Simulation summary

| Crystal | System | Functional | Remark | Result |
|---|---|---|---|---|
| In-Ga-Zn oxide (amorphous, 2:3:1 metal atomic ratio) | Ga atom (bonded to 4 O at 1.83 to 1.91 Å) (the higher in coupling of 2 such), sample 5, generated by quenching, no defect introduced | LAK on r²SCAN geometries | such values missed their lab check; a learned potential made the glass | ⁷¹Ga C_Q -14.5 MHz |
| amorphous In-Ga oxide (In:Ga = 1:5) | Ga atom (bonded to 4 O and 1 H; to 4 O without the defect; 1.81 Å from the defect) at an O vacancy holding two H (charge +2; as one H on metal and a hydroxyl; the missing O was bonded to 1 In and 2 Ga; nearest metals Ga at 1.8 Å, Ga at 1.9 Å, In at 2.3 Å, Ga at 3.1 Å and Ga at 3.3 Å) | r2SCAN meta-GGA | such values missed their lab check; a learned potential made the glass; the sign means little, as η is near 1 | ⁷¹Ga C_Q 10.7 MHz; EFG tensor asymmetry 0.99 |
| In-Ga-Zn oxide (amorphous, 1:4:1 metal atomic ratio) | Ga atom (bonded to 4 O at 1.81 to 1.87 Å), sample 3, generated by quenching, no defect introduced | r²SCAN with semicore states | such values missed their lab check; a learned potential made the glass; the sign means little, as η is near 1 | ⁷¹Ga C_Q 12.2 MHz |
| In-Ga-Zn oxide (amorphous, 3:1:1 metal atomic ratio) | Ga atom (bonded to 4 O; 3.48 Å from the defect) at interstitial H (charge +1; as a hydroxyl; nearest metals Zn at 2.4 Å, In at 2.6 Å, In at 2.7 Å, In at 2.8 Å and In at 3.4 Å) | LAK on r²SCAN geometries | such values missed their lab check; a learned potential made the glass; the sign means little, as η is near 1 | ⁷¹Ga C_Q -19.1 MHz |
| non-crystalline Ga-Zn oxide of metal composition Ga:Zn = 1:1 | Ga atom (bonded to 4 O at 1.80 to 1.89 Å), sample 5, generated by quenching, no defect introduced | LAK on r²SCAN geometries | such values missed their lab check; a learned potential made the glass | ⁷¹Ga C_Q -18.7 MHz |
| non-crystalline Ga-Zn oxide of metal composition Ga:Zn = 2:1 | Ga atom (bonded to 4 O; 3.94 Å from the defect) at interstitial H (charge -1; as a hydroxyl; nearest metals Ga at 2.5 Å, Zn at 2.5 Å, Zn at 2.5 Å, Zn at 2.6 Å and Ga at 2.7 Å) | LAK on r²SCAN geometries | such values missed their lab check; a learned potential made the glass; metals trap two of the electrons; includes a lasting rearrangement of the glass | ⁷¹Ga C_Q -22.4 MHz |
| amorphous In-Ga oxide (In:Ga = 2:1) | Ga atom (bonded to 6 O; 3.48 Å from the defect) at an O vacancy holding one H (charge -1; as H on metal; the missing O was bonded to 2 In and 1 Ga; nearest metals Ga at 1.9 Å, In at 2.1 Å, In at 2.3 Å, In at 3.2 Å and Ga at 3.3 Å) | HSE06 on r²SCAN geometries | such values missed their lab check; a learned potential made the glass; metals trap two of the electrons, and in HSE06 such forms are almost never as stable as charge +1 | ⁷¹Ga C_Q 27.4 MHz |
| amorphous In-Ga oxide (In:Ga = 1:1) | Ga atom (neighbours O at 1.83, 1.85 and 1.86 Å; H at 1.64 Å; nearest metal In at 3.17 Å; 1.64 Å from the defect) at an O vacancy holding one H (charge -1; as H on metal; the missing O was bonded to 1 In and 2 Ga; nearest metals Ga at 1.7 Å, In at 2.0 Å, Ga at 3.0 Å, Ga at 3.5 Å and Ga at 3.5 Å) | LAK on r²SCAN geometries | such values missed their lab check; a learned potential made the glass; it may ionize in a larger cell; metals trap two of the electrons, and in HSE06 such forms are almost never as stable as charge +1; includes a lasting rearrangement of the glass | ⁷¹Ga C_Q 13.4 MHz; EFG tensor asymmetry 0.50 |
| non-crystalline Ga-Zn oxide of metal composition Ga:Zn = 5:1 | Ga atom (with a share of the trapped electrons; neighbours O at 1.84, 1.91 and 1.95 Å; nearest metal Ga at 2.39 Å; 2.47 Å from the defect) at interstitial H (charge -1; as a hydroxyl; nearest metals Ga at 2.3 Å, Ga at 2.5 Å, Ga at 2.6 Å, Zn at 2.7 Å and Ga at 2.9 Å) | HSE06 on r²SCAN geometries | such values missed their lab check; a learned potential made the glass; metals trap two of the electrons | ⁷¹Ga C_Q -32.9 MHz; EFG tensor asymmetry 0.69 |
| non-crystalline In-Ga oxide of metal composition In:Ga = 1:2 | Ga atom (bonded to 5 O; 3.42 Å from the defect) at an O vacancy (charge 0; the missing O was bonded to 3 Ga; nearest metals Ga at 1.5 Å, In at 2.2 Å, Ga at 2.8 Å, Ga at 2.9 Å and Ga at 3.4 Å) | LAK on r²SCAN geometries | such values missed their lab check; a learned potential made the glass | ⁷¹Ga C_Q 17.8 MHz |
| amorphous In-Ga-Zn oxide (In:Ga:Zn = 3:2:1) | Ga atom (bonded to 5 O at 1.90 to 2.00 Å), defect-free, quenched sample 3 | r²SCAN with semicore states | such values missed their lab check; a learned potential made the glass | ⁷¹Ga C_Q 21.4 MHz |
| In-Ga-Zn oxide (amorphous, 2:1:1 metal atomic ratio) | Ga atom (with a share of the trapped electrons; neighbours O at 1.86, 1.88 and 2.03 Å; nearest metal Ga at 2.48 Å; 1.64 Å from the defect) at an O vacancy holding one H (charge -1; as H on metal; the missing O was bonded to 1 In, 2 Ga and 1 Zn; nearest metals Ga at 1.6 Å, Ga at 1.6 Å, Zn at 2.1 Å, In at 2.1 Å and In at 3.7 Å) | LAK on r²SCAN geometries | such values missed their lab check; a learned potential made the glass; it may ionize in a larger cell; metals trap two of the electrons, and in HSE06 such forms are almost never as stable as charge +1 | ⁷¹Ga C_Q -24.2 MHz; EFG tensor asymmetry 0.71 |
| a-Ga₂O₃ | Ga atom (bonded to 4 O; to 5 O without the defect; 3.45 Å from the defect) at interstitial H (charge -1; as a hydroxyl; nearest metals Ga at 2.4 Å, Ga at 2.5 Å, Ga at 2.8 Å, Ga at 3.0 Å and Ga at 3.0 Å) | LAK on r²SCAN geometries | such values missed their lab check; a learned potential made the glass; metals trap two of the electrons; includes a lasting rearrangement of the glass | ⁷¹Ga C_Q 21.9 MHz |
| amorphous In-Ga-Zn oxide (In:Ga:Zn = 2:1:2) | Ga atom (bonded to 4 O; 3.29 Å from the defect) at an O vacancy (charge +2; the missing O was bonded to 1 In, 1 Ga and 1 Zn; nearest metals Ga at 1.9 Å, Zn at 2.0 Å, In at 2.6 Å, Ga at 3.3 Å and Ga at 3.3 Å) | HSE06 on r²SCAN geometries | such values missed their lab check; a learned potential made the glass; includes a lasting rearrangement of the glass | ⁷¹Ga C_Q 17.8 MHz |
| amorphous Ga-Zn oxide (Ga:Zn = 1:2) | Ga atom (bonded to 4 O; 2.67 Å from the defect) at interstitial H (charge -1; as a hydroxyl; nearest metals Zn at 2.2 Å, Zn at 2.4 Å, Zn at 2.5 Å, Zn at 2.6 Å and Zn at 2.7 Å) | HSE06 on r²SCAN geometries | such values missed their lab check; a learned potential made the glass; metals trap two of the electrons, and in HSE06 such forms are almost never as stable as charge +1; includes a lasting rearrangement of the glass | ⁷¹Ga C_Q 16.8 MHz |
| amorphous In-Ga-Zn oxide (In:Ga:Zn = 1:3:2) | Ga atom (bonded to 4 O; 3.54 Å from the defect) at an O vacancy (charge +2; the missing O was bonded to 1 In, 1 Ga and 2 Zn; nearest metals Ga at 2.0 Å, Zn at 2.1 Å, Zn at 2.5 Å, In at 2.7 Å and Ga at 3.5 Å) | LAK on r²SCAN geometries | such values missed their lab check; a learned potential made the glass; includes a lasting rearrangement of the glass | ⁷¹Ga C_Q -16.3 MHz |